Calculated properties

Pt3In2Si [Cmcm] by r²SCAN → ⟨q_Bader⟩(Pt) -0.99 e, ⟨q_Bader⟩(In) 0.86 e, ⟨q_Bader⟩(Si) 1.25 e